Calculated properties

rev-vdW-DF2 on r2SCAN+rVV10 geometries gives the reaction Ga-O + H2O → Ga-OH + H-O of one molecule with one Ga-O bond in a-Ga₂O₃ (at one Ga–O–Ga linkage of 103°, 1.79 Å breaking bond selected for a low-energy final state, target Ga bonded to 4 O, leaving O to 2 Ga) (remark: barely checked against measurements; a learned potential made the glass; other bonds change too; probably about 0.2 eV too low, to judge by coupled cluster on molecules; the search is unsure in glasses with a metal; the attacked bond doesn't fully break) a barrier height ΔE‡ relative to the infinitely separated molecule and glass of -0.19 eV. optB88-vdW//r2SCAN+rVV10 gives the reaction O-H* + Hf(MeCp)2Me(OMe) → O-Hf(MeCp)2(OMe)* + CH4 (Hf(MeCp)2Me(OMe) = methoxo(methyl)bis(methylcyclopentadienyl)hafnium) at a full inhibitor layer of butylphosphonic acid (bound by BuPO3H2 + OH* → PC4H10O3* + H2O; 3.4 per nm²), less one molecule per cell, on a-SiO₂ with a surface OH coverage of 4.1 per nm² (supercell area of 1.45 nm²) (remark: not checked against measurements; a spectator ligand has slipped on or left its metal; one patch of a glass that a learned potential made; the slab has a lower form) a transition-state energy relative to the separated reactants of 0.02 eV, a surface reaction barrier starting from the adsorbed state of 1.31 eV, a shift of the transition-state energy by the inhibitor, inhibited less uninhibited surface, each at its best site of 1.08 eV, an energy change of reaction from isolated reactants to adsorbed products of -1.39 eV and a reaction energy between isolated reactants and isolated products of -1.48 eV. rev-vdW-DF2//r2SCAN+rVV10 predicts that the reaction Mo(MeCp)(CO)2(NO) → Mo(MeCp)(CO)(NO)* + CO (Mo(MeCp)(CO)2(NO) = dicarbonyl(methylcyclopentadienyl)(nitrosyl)molybdenum) at a full inhibitor layer of bis(dimethylamino)dimethylsilane (bound by SiMe2(NMe2)2 + H* → SiC4H12N* + C2H7N; 1.8 per nm²), less one molecule per cell, on amorphous Al2O3 with 7.2 OH per nm² (1.11 nm² cell) (remark: not checked against measurements; an unconfirmed saddle; one patch of a glass that a learned potential made; the slab has a lower form) has a transition-state energy relative to the separated reactants of 0.51 eV, a surface reaction barrier starting from the adsorbed state of 1.39 eV and a shift of the transition-state energy by the inhibitor, inhibited less uninhibited surface, each at its best site of 0.17 eV. rev-vdW-DF2//r2SCAN+rVV10 predicts that the reaction [C6H6N]* + HfCp(NMe2)3 → NMe2* + [C6H6N]Hf(C5H5)(NMe2)2 (HfCp(NMe2)3 = (cyclopentadienyl)tris(dimethylamido)hafnium) at a full inhibitor layer of aniline (bound by aniline + OH* → C6H6N* + H2O; 4.2 per nm²) on a-HfO₂ with a surface OH coverage of 6.7 per nm² (supercell area of 1.19 nm²) (remark: not checked against measurements; from a constrained structure, not a true saddle; one patch of a glass that a learned potential made) has a transition-state energy relative to the separated reactants of 2.94 eV and a surface reaction barrier starting from the adsorbed state of 3.59 eV.